r2SCAN+U run on cesium tetrafluoromanganate(II) (Cs2MnF4) in I4/mmm finished: mean on site force constant (Cs) = 44 N/m, mean on site force constant (Mn) = 152 N/m, mean on site force constant (F) = 59 N/m
HSE06 + spin-orbit coupling run on Ca4Sb2S in I-42d finished: undoped Seebeck coefficient with scattering by density of states (900 K) = 760 μV/K
r²SCAN run on YCoC in P4_2/mmc finished: rms displacement along one axis at 0 K (Y) = 0.037 Å, rms displacement along one axis at 0 K (Co) = 0.042 Å, rms displacement along one axis at 0 K (C) = 0.054 Å
r²SCAN run on KYO2 in R-3m, at T = 300 K finished: frequency below which heat is carried (50%) = 98 cm-1, frequency below which heat is carried (90%) = 215 cm-1
r²SCAN run on Tb2Ni2Al in Immm finished: electron phonon coupling lambda = 0.38, three lowest branches share of lambda = 31 %, superconducting temperature without 4f moments = 0.16 K, superconducting temperature anisotropic without 4f moments = 0.19 K, superconducting temperature by McMillan's formula without 4f moments = 0.19 K, superconducting temperature by Allen and Dynes formula without 4f moments = 0.19 K
HSE06 run on Cu4PtO5 in P2/m finished: electronic permittivity = 5.92, refractive index = 2.43, birefringence = 0.205, reflectance below the gap = 0.174, electronic polarisability = 16.6 Å³ per formula unit
r2SCAN + spin-orbit coupling run on ScInSe2 in R-3m (remark: The undoped crystal's own electrons and holes change the coefficient by 10 μV/K or more up to 10¹⁹ per cm³ at 600 K and up to 10¹⁹ at 900 K, and the second set's often at heavier doping and lower temperature too. Those values hang on the gap, and on giving electrons and holes the same relaxation time. r2SCAN usually makes a gap too narrow. HSE06 gives these bands a gap of 0.44 eV) finished: undoped carriers of each sign (300 K) = 1.7e+17 per cm³, undoped carriers of each sign (600 K) = 5.3e+18 per cm³, undoped carriers of each sign (900 K) = 2.1e+19 per cm³
r2SCAN+rVV10 run on α-uranyl dihydroxide, at T = 300 K finished: lattice thermal conductivity within one 100 nm grain (a) = 6.5 W/(m K), lattice thermal conductivity within one 100 nm grain (b) = 3.5 W/(m K), lattice thermal conductivity within one 100 nm grain (c) = 5.2 W/(m K)
r2SCAN+U and HSE06 run on NiMnCr2O6 in R3 finished: highest polar longitudinal frequency = 703 cm-1
r²SCAN run on Cd2SnSiP4 in I-4, at T = 600 K finished: median free path (heat carriers) = 170 nm, median speed (heat carriers) = 2.6 km/s, median lifetime (heat carriers) = 54 ps
r2SCAN + spin-orbit coupling run on bismuth orthogermanate (Bi4Ge3O12) in I-43d, p-type conduction finished: Seebeck coefficient at 300 K (doping 1e+18 per cm³) = 662 μV/K, Seebeck coefficient at 300 K (doping 1e+19 per cm³) = 464 μV/K, Seebeck coefficient at 300 K (doping 1e+20 per cm³) = 270 μV/K, Seebeck coefficient at 300 K (doping 1e+21 per cm³) = 99 μV/K
r2SCAN+rVV10 run on Mg2In2Se5 in P-3m1 finished: highest phonon frequency = 303 cm-1, mean phonon frequency = 150 cm-1, Debye temperature of the mean phonon frequency = 288 K, widest phonon gap = 22 cm-1, zero point energy = 27.9 meV/atom, isochoric specific heat at 298 K = 0.316 J/(g K)
r²SCAN run on CrGa4 in Im-3m finished: mean on site force constant (Cr) = 326 N/m, mean on site force constant (Ga) = 119 N/m
r²SCAN run on strontium trisulfide (SrS3) in P-42_1m finished: mean on site force constant (Sr) = 53 N/m, mean on site force constant (S) = 133 N/m
r²SCAN run on Sr4Ti3IrO12 in P4/m finished: rms displacement along one axis at 0 K (Sr) = 0.041 Å, rms displacement along one axis at 0 K (Ti) = 0.038 Å, rms displacement along one axis at 0 K (Ir) = 0.024 Å, rms displacement along one axis at 0 K (O) = 0.059 Å
r2SCAN+rVV10 and r2SCAN run on wurtzite cadmium(II) selenide in P6_3mc finished: largest shear thickness coupling k2 = 3.1 %, largest clamped film e31f = 0.34 C/m², largest harvesting figure = 1.3 GPa
HSE06 + spin-orbit coupling run on BaVO3Cl in Pnma, negative charge carriers (e⁻) finished: highest power factor over relaxation time (300 K) = 6.5 ×10¹⁰ W/(m K² s), highest power factor over relaxation time (600 K) = 9.2 ×10¹⁰ W/(m K² s), highest power factor over relaxation time (900 K) = 8.8 ×10¹⁰ W/(m K² s)
r²SCAN run on Li3AuO3 in P4_2/mnm, at T = 300 K finished: frequency below which heat is carried (50%) = 39 cm-1, frequency below which heat is carried (90%) = 264 cm-1
r²SCAN run on Bi3(TeO6)(BO3) in P6_3 finished: refractive indices for light polarised (across c) = 2.178, refractive indices for light polarised (along c) = 2.181
r²SCAN run on zinc carbodiimide (ZnCN2) in I-42d finished: rms displacement along one axis at 0 K (Zn) = 0.046 Å, rms displacement along one axis at 0 K (C) = 0.059 Å, rms displacement along one axis at 0 K (N) = 0.064 Å
r²SCAN run on BaIn2O4 in P21/c finished: highest polar longitudinal frequency = 714 cm-1
r²SCAN run on Sr3GdRhO6 in R-3c finished: rms displacement at 298 K (O, c) = 0.075 Å, rms displacement at 298 K (O, perpendicular to c) = 0.086 Å
HSE06 + spin-orbit coupling run on Ba5Cd2Sb4O2 in C2/m, negative charge carriers (e⁻) finished: highest power factor over relaxation time (300 K) = 8.1 ×10¹⁰ W/(m K² s), highest power factor over relaxation time (600 K) = 17 ×10¹⁰ W/(m K² s), highest power factor over relaxation time (900 K) = 24 ×10¹⁰ W/(m K² s)
r2SCAN+U run on Cu2FeAlO4 in P-3m1, at T = 300 K finished: cubic forces at classical thermal displacements percent of harmonic = 15, four phonon percent of heat carrying phonons scattering = 12, tunnelling percent of conductivity = 1
r2SCAN+rVV10 run on Ba2GaAsO in P2_1/m, at T = 600 K finished: lattice thermal conductivity within one 100 nm grain (a) = 0.64 W/(m K), lattice thermal conductivity within one 100 nm grain (b) = 0.91 W/(m K), lattice thermal conductivity within one 100 nm grain (c) = 0.62 W/(m K)
r²SCAN run on NaSr2PuO6 in P21/c finished: rms displacement at 298 K (Pu, a) = 0.068 Å, rms displacement at 298 K (Pu, b) = 0.067 Å, rms displacement at 298 K (Pu, c) = 0.067 Å, rms displacement at 298 K (O, a) = 0.104 Å, rms displacement at 298 K (O, b) = 0.103 Å, rms displacement at 298 K (O, c) = 0.106 Å
r2SCAN+rVV10 run on AgRh2F12 in P-1 finished: mean on site force constant (Ag) = 165 N/m, mean on site force constant (Rh) = 840 N/m, mean on site force constant (F) = 153 N/m
r2SCAN+U run on ZnFeSi2O6 in C2/c finished: formation energy = -2.52 eV per atom
r²SCAN run on lead palladium oxide (PbPdO2) in Imma finished: highest mode slope = 6.0 cm-1/GPa, highest mode Gruneisen parameter = 0.96, least Gruneisen parameter of modes from 50 cm-1 = 0.37, bulk modulus = 89 GPa
HSE06 + spin-orbit coupling run on AgScSnS4 in Imma, negative charge carriers (e⁻) finished: highest power factor over relaxation time (300 K) = 2.3 ×10¹⁰ W/(m K² s), highest power factor over relaxation time (600 K) = 9.3 ×10¹⁰ W/(m K² s), highest power factor over relaxation time (900 K) = 20 ×10¹⁰ W/(m K² s)
r²SCAN run on Ca3Ga5 in Cmcm finished: superconducting temperature at other mu star (0.10) = 0.00 K, superconducting temperature at other mu star (0.16) = 0.00 K
r2SCAN + spin-orbit coupling run on BaYF5 in C2/c, negative charge carriers (e⁻) finished: Seebeck coefficient at 600 K (doping 1e+18 per cm³) = -779 μV/K, Seebeck coefficient at 600 K (doping 1e+19 per cm³) = -580 μV/K, Seebeck coefficient at 600 K (doping 1e+20 per cm³) = -382 μV/K, Seebeck coefficient at 600 K (doping 1e+21 per cm³) = -184 μV/K